{"compound": "Mg(ClO2)2·6H2O", "space_group": "P42/nmc, no. 137", "method": "r²SCAN+rVV10", "E_above_hull [meV per atom]": 91, "cohesion energy [eV/atom]": 3.43, "density [g/cm³]": 1.68, "observed": "Mg(ClO2)2(H2O)6 (phase not stated): density 1.619 g/cm³"}